Simulation summary

compound & space group & case & expt. & method & remark & result \\
\hline
silver mercury vanadium oxide (AgHgVO4) & Imma & - & - & r²SCAN+U & - & ΔH_f -1.4 eV per atom \\
GaIrS3 & Cmc21 & - & - & r2SCAN & - & clamped-ion permittivity ε_∞ computed with the r2SCAN functional 8.69 \\
Li2MnOS & Imma & - & - & r2SCAN & - & theoretical density 3.16 g/cm³; energy relative to the most stable decomposition products 17 meV per atom; crystal binding energy relative to isolated atoms 4.09 eV per atom \\
BaAl2O4 & P-62c & - & BaAl2O4 (P63): formation enthalpy = -2327.6 kJ/mol (298 K) & r2SCAN & - & ΔH_f -3.3 eV per atom \\
MnSiN2 & I-42d & - & - & r2SCAN & - & largest altermagnetic splitting between spin-up and spin-down bands 0.30 eV; average altermagnetic spin splitting 0.054 eV; E(lowest non-altermagnetic order) − E(lowest altermagnetic order) 170.7 meV per magnetic atom \\
rubidium sodium selenide (Rb5NaSe3) & Imm2 & - & - & r²SCAN+rVV10 & - & theoretical density 3.20 g/cm³; energy relative to the most stable decomposition products 57 meV per atom; crystal binding energy relative to isolated atoms 2.71 eV per atom \\
sodium silver iodide (NaAgI2) & I-42d & - & - & HSE06 & - & calculated E_g^dir 3.50 eV \\
La2MgO2Se2 & P42/nmc & - & - & PBE & - & net magnetic moment μ 0.0 μ_B/atom \\
Ca2PbO4 & Pbam & - & - & r2SCAN & - & ΔE for O2 release 2.35 eV per molecule; relative mass loss Δm/m_0 for the first O2 release step 4.6 % \\
TaVMn2 intermetallic & Fm-3m & - & - & r2SCAN & - & elastic shear modulus 121.2 GPa; modulus of elasticity 313 GPa \\
Cr2AsO6 & C2/m & - & - & r2SCAN & - & calculated energy band gap 0.2 eV \\
nickel iron oxide (Ni3Fe3O8) & R-3m & transition: Curie & - & r²SCAN linear response, Monte Carlo & - & Curie temperature from linear-response exchange parameters 798 K \\
LuMnGa intermetallic & P4/nmm & - & - & r2SCAN & - & theoretical density 8.53 g/cm³; crystal binding energy relative to isolated atoms 3.94 eV per atom; N(E_F) 0.43 per eV per atom \\
ordered Ba0.5Sr0.5Te2 & I422 & - & - & r²SCAN+rVV10 & - & mean atomic volume 37 Å3/atom \\
lithium strontium calcium oxide (Li2SrCa2O4) & R-3m & - & - & r2SCAN & - & ΔH_f -2.7 eV per atom \\
actinium protactinium oxide (AcPaO4) & I41/amd & - & - & r2SCAN & - & theoretical density 9.78 g/cm³ \\
FeCrVO7 & C2/m & - & - & r²SCAN+U & - & volumetric strain ΔV/V_0 due to filling with Li -4.9 %; average open-circuit voltage (OCV) for Li insertion 3.66 V; average binding energy E_b of Li in the voids of the host lattice 3.66 eV per atom; moles of Li atoms taken up per mole of host formula units 1; decomposition energy after filling with lithium (negative if stable) 52 meV per atom \\
cesium iron copper arsenide (CsFeCu3As2) & Pnma & - & - & r²SCAN+rVV10 & - & ΔH_f -0.2 eV per atom \\
MgIn2Se4 & C2/m & - & - & r²SCAN+rVV10 & - & net magnetic moment μ 0.0 μ_B/atom \\
ReNiOs intermetallic & P21/m & - & - & r2SCAN & - & compression modulus 357 GPa \\
actinium iron oxide (AcFeO3) & Imma & - & - & r²SCAN+U & - & calculated E_g^dir 2.79 eV \\
tantalum niobium iodide (Ta2NbI7) & Immm & no spin & - & r²SCAN+rVV10 & - & calculated energy band gap 0.2 eV \\
manganese vanadium fluoride (Mn2V3F12) & C2 & - & - & r²SCAN+U & the magnetic order is undecided & maximum atomic magnetic moment μ_max 4.14 μB; μ_0M_s 0.00 T; energy gain of the FM state over the most stable alternative spin configuration -5 meV per magnetic atom \\
CsCl-type ScCo & - & - & - & PBE & - & maximum atomic magnetic moment μ_max 0.46 μB; μ_0M_s 0.00 T; magnitude of the spin polarisation of the Fermi-level density of states 0.0 %; energy gain of the FM state over the most stable alternative spin configuration -5 meV per magnetic atom \\
Mn2O(BO3) & P21/c & - & - & r²SCAN+U & - & calculated energy band gap 1.3 eV \\
Li8SnAs & R-3m & - & - & PBE & - & net magnetic moment μ 0.0 μ_B/atom \\
strontium nickel tantalum oxide (Sr4NiTaO8) & P4/nmm & - & - & r²SCAN+U & the magnetic order is undecided & net magnetic moment μ 0.0 μ_B/atom \\
vanadium iron boride (V2FeB7) & R-3m & - & - & PBE & - & mean atomic volume 8 Å3/atom \\
MnNb3S6 & P6322 & - & - & r2SCAN & - & maximum atomic magnetic moment μ_max 4.13 μB; μ_0M_s 0.27 T; magnitude of the spin polarisation of the Fermi-level density of states 54 %; energy gain of the FM state over the most stable alternative spin configuration 14 meV per magnetic atom \\
SnTeS4 & P-3m1 & - & - & r²SCAN+rVV10 & - & theoretical density 4.35 g/cm³; energy relative to the most stable decomposition products 51 meV per atom; crystal binding energy relative to isolated atoms 3.26 eV per atom \\
LiBeBO3 & P-6 & - & - & r2SCAN & - & net magnetic moment μ 0.0 μ_B/atom \\
MgAuIn intermetallic & F-43m & - & - & r2SCAN & - & elastic shear modulus 23 GPa; modulus of elasticity 62 GPa \\